Sr₄Al₆CrO₁₆ (#119) | r2SCAN | electron effective mass: 11.00 m_e
ZnCrRhO₄ (#74) | r2SCAN+U | electron effective mass: 0.70 m_e
RbNdGeS₄ (#11) | r2SCAN+rVV10 | electron effective mass: 0.90 m_e
ilmenite CdSnO₃ | r2SCAN | electron effective mass: 0.21 m_e